Crystal; Symmetry; Method; Result
tetragonal zirconium oxide sulfide; P4/nmm, tetragonal; DFT-r2SCAN; "mean Zr on-site force constant 250 N/m; mean O on-site force constant 216 N/m; mean S on-site force constant 155 N/m"
ordered Hg0.25Zn0.75S; Pmn2_1, orthorhombic; DFT-r2SCAN; "largest squared electromechanical coupling factor for thickness-shear vibration 1.6 %; largest effective transverse piezoelectric coefficient of a clamped film 0.33 C m⁻²; energy harvesting figure of merit in the optimum orientation 1.1 GPa"